crystal; symmetry; functional; mixing energy relative to TiFe₂Sn and HfFe₂Sn in the Fm3̄m structure [meV/atom]
Hf₂TiFe₆Sn₃; Immm; HISS; 9.996